First-principles data

Ti2ZrNbGe2Si6 [C222] (-1.6% biaxial strain parallel to (010)) was studied in PET-OMat-S (machine-learned potential), where its volume equals 15 Å³/atom.
Ru3IrO8 [Cmmm] (+2% biaxial strain parallel to (010)) was studied in LAK, where its volume equals 11 Å³/atom.